Computed values

* SCl4 in P2/c: r2SCAN+rVV10 net magnetic moment μ 0.00 Bohr magnetons per atom
* TmZn5 in P6/mmm: r2SCAN (remark: 4f moments left out) net magnetic moment μ 0.00 Bohr magnetons per atom
* HfZrN2S in P3m1: r2SCAN net magnetic moment μ 0.00 Bohr magnetons per atom
* SrLaTa2N5 in P4/mmm: PBEsol net magnetic moment μ 0.00 Bohr magnetons per atom
* Cs3Sb2Br9 in P-3m1: r2SCAN+rVV10 net magnetic moment μ 0.00 Bohr magnetons per atom
* ZnBeTe2 in P-4m2: r2SCAN+rVV10 net magnetic moment μ 0.00 Bohr magnetons per atom
* TaW3N in P4/nmm: r2SCAN net magnetic moment μ 0.00 Bohr magnetons per atom
* ScTa2C2 in R-3m: r2SCAN net magnetic moment μ 0.00 Bohr magnetons per atom
* CuTe2 in P-3m1: r2SCAN+rVV10 net magnetic moment μ 0.00 Bohr magnetons per atom
* Sr3O(O2)2 in C2/m: r2SCAN net magnetic moment μ 0.00 Bohr magnetons per atom
* In2SeS in R3m: r2SCAN+rVV10 net magnetic moment μ 0.00 Bohr magnetons per atom
* TaMo2N in P4/nmm: r2SCAN net magnetic moment μ 0.00 Bohr magnetons per atom
* CaP3 in P-1: r2SCAN+rVV10 net magnetic moment μ 0.00 Bohr magnetons per atom
* YCuSe2 in P3m1: r2SCAN net magnetic moment μ 0.00 Bohr magnetons per atom
* LaThPt2Si2 in P-6m2: PBEsol net magnetic moment μ 0.00 Bohr magnetons per atom
* ZnSb2O3Cl2 in Pnma: r2SCAN+D4 net magnetic moment μ 0.00 Bohr magnetons per atom